Simulation summary

r2SCAN+rVV10 run on short-circuited RuAl(001)/Zn₀.₆₇Mg₀.₃₃O(0001)/RuAl(001) capacitor with a wurtzite film and Al-terminated electrodes, 8 cation planes thick, ordered alloy with zigzag chains of the rarer cation, CsCl-type RuAl strained to fit the film, abrupt single-domain model (remark: the same calculation in HSE06 missed its lab check; the electrode is strained by up to 5.9%; sensitive to the k-mesh; carriers spilled into the film in r2SCAN+rVV10, so barriers and fields reflect a pinned band edge, not the interface) finished: electron Schottky barrier height with polarization pointing away from the interface = -0.30 eV, electron injection barrier at the electrode to which the polarization points = -0.63 eV, hole barrier Φh at the interface with negative bound polarization charge = 2.45 eV, hole Schottky barrier height with polarization pointing toward the interface = 2.78 eV
r2SCAN on HSE06 geometries run on bixbyite In₂O₃, (Mo_In + Va_In) complex, charge +1, spin 1/2, on the In site with 6 O at a mean 2.18 Å and the In site with 6 O at a mean 2.19 Å, about C1 symmetry, nucleus: O with 3 In at 2.16 to 2.30 Å, with the most spin (remark: this charge is never the stable one) finished: electric quadrupole interaction constant eQV_zz/h of O-17 = -12.4 MHz, net spin within the atom's Voronoi cell = 0.794 electrons